Computed values

Pd6BeSb2 (P-62m) was studied in Ziman's formula (on r2SCAN's electron-phonon coupling, with PBEsol's spin-orbit correction), where its d ln ρe-ph/dT at T = 300 K (r2SCAN, SOC-corrected where applicable) equals 0.351 % per K.
La3HgO (Imma) was studied in Ziman's formula (on r2SCAN's electron-phonon coupling, with PBEsol's spin-orbit correction), where its d ln ρe-ph/dT at T = 300 K (r2SCAN, SOC-corrected where applicable) equals 0.351 % per K.